DFT results

At the DFT-PBE level, the (20-21) surface plane of AuBa (space group P-6m2, #187) shows a γ_surf of 0.29 J/m².

At the DFT-PBE level, the (331) surface plane of gold (Au) (space group Fm-3m, #225) shows a γ_surf of 0.82 J/m². In experiments on Au (Fm-3m), the mean surface energy is 1.41 J/m² (near melting point).

According to DFT (r2SCAN), the (001) surface plane of Ge2SbSeTi2 (space group P4/nmm, #129) has a γ_surf of 0.37 J/m².

At the DFT (r2SCAN) level, the (0001) surface plane of LiPt (space group P-6m2, #187) (another cut) shows a γ_surf of 1.51 J/m².

At the r²SCAN+rVV10 level, the (110) surface plane of Au2LiSc (space group Fm-3m, #225) shows a γ_surf of 1.25 J/m².

At the DFT-PBE level, the (110) surface plane of LaPd (space group Pm-3m, #221) shows a γ_surf of 0.70 J/m².

According to DFT-PBE, the (10-12) surface of ZrOs2 (space group P63/mmc) has a γ_surf of 2.57 J/m².

At the DFT (r2SCAN) level, the (101) surface plane of chalcopyrite-type N2NaP (remark: may be polar) shows a γ_surf of 1.87 J/m².

According to r²SCAN+rVV10, the (22-1) surface of BaBeS2 (space group C2/c) has a γ_surf of 0.52 J/m².

At the r²SCAN+rVV10 level, the (101) surface of SnOBr2 (space group C2/m) shows a γ_surf of 0.14 J/m².

According to DFT (r2SCAN), the (111) surface plane of BMgNi3 (space group Pm-3m, #221) (no spin) has a γ_surf of 1.93 J/m².

At the DFT (r2SCAN) level, the (001) surface plane of AlLiO4Si (space group Imma, #74) shows a γ_surf of 1.43 J/m².

At the DFT-PBE level, the (001) surface plane of CrV (space group P4/nmm, #129) (no spin) shows a γ_surf of 3.04 J/m².

At the r²SCAN+rVV10 level, the (111) surface plane of half-Heusler BiLuNi (no spin) (remark: may be polar) shows a γ_surf of 1.69 J/m².

According to DFT (r2SCAN), the (210) surface plane of GeHfPt (space group Pnma, #62) has a γ_surf of 1.48 J/m².

At the DFT-PBE level, the (130) surface plane of Cs4LiO4Ti (space group I-4, #82) shows a γ_surf of 0.04 J/m².

At the r²SCAN+rVV10 level, the (001) surface plane of AlTeZr (space group P4/nmm, #129) shows a γ_surf of 0.48 J/m².

According to DFT (r2SCAN), the (001) surface plane of Ge2Ir2Sr (space group I4/mmm, #139) has a γ_surf of 0.95 J/m².

At the DFT (r2SCAN) level, the (11-22) surface plane of Ho5Ir3 (space group P6_3/mcm, #193) shows a γ_surf of 1.13 J/m².

According to r²SCAN+rVV10, the (001) surface plane of BaGe2Pd2 (space group I4/mmm, #139) has a γ_surf of 0.95 J/m².

At the DFT-PBE level, the (001) surface plane of NiTh (space group P2_1/m, #11) (no spin) shows a γ_surf of 1.13 J/m².

According to DFT (r2SCAN), the (01-11) surface plane of lutetium oxysulfide (Lu2O2S) (space group P-3m1, #164) has a γ_surf of 0.87 J/m².

According to r²SCAN+rVV10, the (0001) surface plane of InS4Sc2Tl (space group R-3m, #166) (another cut) (remark: may be polar) has a γ_surf of 0.73 J/m².

According to DFT-PBE, the (331) surface plane of Ag2CaSc (space group Fm-3m, #225) has a γ_surf of 0.80 J/m².